acid dissociation [Zn(NO3)(H2O)5]⁺(aq) ⇌ [Zn(NO3)(OH)(H2O)3](aq) + H2O + H⁺(aq), ligand, in any protonation state: nitrate by PBE0-D3(BJ)/SMD//B3LYP-D4 with no outer waters and a literature proton hydration energy (remark: the same calculation in ωB97M-V/SMD missed its lab check; the method's mean absolute error on like measurements is 4.1 log units) -> pKa at 25 °C 9.4